Simulation summary

Task: estimate the transition-state theory on RPBE//r²SCAN+rVV10 result for the reaction GeH4(g) + H* → GeH3* + H2(g) (exchange with a surface group; the molecule's Ge atom gives one of its own H atoms to the leaving group, and takes the surface's) at a surface Si atom on hydrogen-passivated silicon (001) 2×1 surface at +1.5% strain parallel to the surface (2.44 nm² surface cell) (remark: not checked against measurements; a lower path may exist).
Answer: log10 of the reaction rate per free site in s⁻¹ from the gas at 1 Torr and 400 °C -10.8, log10 of the reaction rate per free site in s⁻¹ from the gas at 1 Torr and 600 °C -7.1, log10 of the reaction rate per free site in s⁻¹ from the gas at 1 Torr and 800 °C -4.7 and log10 of the reaction rate per free site in s⁻¹ from the gas at 1 Torr and 1000 °C -3.1

Q: What does transition-state theory on rev-vdW-DF2//r²SCAN+rVV10 give for the reaction N-BCl2* + N2H4 → N-BCl(NHNH2)* + HCl (co-reactant's ligand exchange; following N-H* + BCl3 → N-BCl2* + HCl; the grafted B is bonded to one NH of the surface) on beta-Si3N4 (0001) surface, 6.0 NH2/nm² + 6.0 NH/nm² (1.50 nm² surface cell) (remark: r2SCAN+rVV10 missed its lab check on barriers; the products lie above the transition state)?
A: The log10 of the reaction rate per free site in s⁻¹ from the gas at 1 Torr and 200 °C is 4.7, the log10 of the reaction rate per free site in s⁻¹ from the gas at 1 Torr and 300 °C is 4.0, the log10 of the reaction rate per free site in s⁻¹ from the gas at 1 Torr and 400 °C is 3.5, the log10 k_ads→TS (k in s⁻¹) at 100 °C is 5.9, the log10 k_ads→TS (k in s⁻¹) at 200 °C is 7.4 and the log10 k_ads→TS (k in s⁻¹) at 300 °C is 8.4.

Q: What does transition-state theory on RPBE//r²SCAN+rVV10 give for the reaction SiH3CH3(g) → SiH3* + CH3* (dissociative adsorption) at two bonded surface atoms (bare Ge and bare Ge) on otherwise H-passivated Ge(110) surface (1.36 nm² surface cell) (remark: r2SCAN+rVV10 missed its lab check on barriers)?
A: The log10 of the reaction rate per free site in s⁻¹ from the gas at 1 Torr and 300 °C is -17.3, the log10 of the reaction rate per free site in s⁻¹ from the gas at 1 Torr and 400 °C is -14.5 and the log10 of the reaction rate per free site in s⁻¹ from the gas at 1 Torr and 500 °C is -12.4.

Task: estimate the transition-state theory on rev-vdW-DF2//r²SCAN+rVV10 result for the etch step (*O)2SiF2 + HF(g) → (*O)SiF3 + *OH (HF breaking the Si-O back bond) on low-quartz SiO2 (0001) surface capped with F at 9.7 atoms per nm² (1.44 nm² surface cell) (remark: r2SCAN+rVV10 missed its lab check on barriers).
Answer: log10 of the reaction rate per free site in s⁻¹ from the gas phase at 1 Torr and 25 °C -11.4, log10 of the reaction rate per free site in s⁻¹ from the gas phase at 1 Torr and 250 °C -5.4, log10 of the reaction rate per free site in s⁻¹ from the gas phase at 1 Torr and 600 °C -2.2, log10 of the elementary-step rate constant in s⁻¹ from the adsorbed state at T = 25 °C -5.3 and log10 of the elementary-step rate constant in s⁻¹ from the adsorbed state at T = 250 °C 2.0

Q: What does transition-state theory on rev-vdW-DF2//r²SCAN+rVV10 give for the etch step (*Si)2(*SiH)GeF + HF(g) → (*Si)(*SiH)GeF2 + *SiH (HF breaking the Ge-Si back bond) on Si0.5Ge0.5(100)-(2×1), with one H on each dimer atom (reactant-state bonds at one Ge centre: r(Ge–F) = 1.76 Å, r(Ge–Si) = 2.40/2.41/2.45 Å, cell area = 1.22 nm²) (remark: r2SCAN+rVV10 missed its lab check on barriers; one random arrangement of the alloy)?
A: The log10 of the reaction rate per free site (s⁻¹) from the gas at 1 Torr and 25 °C is -16.5, the log10 of the reaction rate per free site (s⁻¹) from the gas at 1 Torr and 250 °C is -8.1, the log10 of the reaction rate per free site (s⁻¹) from the gas at 1 Torr and 600 °C is -3.6, the log10 k_ads→TS (s⁻¹) at 25 °C, adsorbed state as reactant is -14.7, the log10 k_ads→TS (s⁻¹) at 250 °C, adsorbed state as reactant is -3.0 and the log10 k_ads→TS (s⁻¹) at 600 °C, adsorbed state as reactant is 3.3.

Task: estimate the transition-state theory on RPBE//r²SCAN+rVV10 result for the reaction SiH4(g) → SiH3* + H* (dissociative adsorption) at the two atoms of one dimer (bare Si and bare Si) on clean 2×1-reconstructed Si(001) surface with one P atom at the nearest like surface site to which the reaction site is not bonded (2.36 nm² surface cell) (remark: r2SCAN+rVV10 missed its lab check on barriers).
Answer: log10 of the reaction rate per free site in s⁻¹ from the gas at 1 Torr and 400 °C 0.0, log10 of the reaction rate per free site in s⁻¹ from the gas at 1 Torr and 600 °C 0.7, log10 of the reaction rate per free site in s⁻¹ from the gas at 1 Torr and 800 °C 1.2 and log10 of the reaction rate per free site in s⁻¹ from the gas at 1 Torr and 1000 °C 1.5

Q: What does transition-state theory on r²SCAN+rVV10 give for the reaction SiF4(g) → SiF3* + F* (dissociative adsorption; SiF3 goes to the C atom and F to the Si atom) at an atom of a step's edge and a top atom bonded to it (bare C and bare Si) on otherwise H-terminated 4H-SiC(0001) with bilayer steps (2.62 nm² surface cell) (remark: this method missed its lab check on barriers)?
A: The log10 of the reaction rate per free site in s⁻¹ from the gas at 1 Torr and 1100 °C is 2.8, the log10 of the reaction rate per free site in s⁻¹ from the gas at 1 Torr and 1350 °C is 2.8 and the log10 of the reaction rate per free site in s⁻¹ from the gas at 1 Torr and 1600 °C is 2.8.

Task: estimate the transition-state theory on RPBE//r²SCAN+rVV10 result for the reaction GaCl3(g) + NH2* → NH(GaCl2)* + HCl(g) (exchange with a surface group; the two bonds swap partners) at a surface Ga atom on otherwise H-covered GaN(0001) (H on three top atoms in four, a neighbouring Ga bears H, 1.05 nm² cell) (remark: not checked against measurements; the products lie above the transition state; the surface rearranged as it relaxed).
Answer: log10 of the reaction rate per free site in s⁻¹ from the gas at 1 Torr and 900 °C 0.0, log10 of the reaction rate per free site in s⁻¹ from the gas at 1 Torr and 1100 °C 0.4, log10 k_ads→TS (k in s⁻¹) at 700 °C 5.1, log10 k_ads→TS (k in s⁻¹) at 900 °C 6.5 and log10 k_ads→TS (k in s⁻¹) at 1100 °C 7.5